Task: estimate the r²SCAN result for BiSrO2I [Cmmm].
Answer: volumetric mass density 6.46 g cm⁻³, energy relative to competing phases 11 meV/atom and E_coh 4.21 eV/atom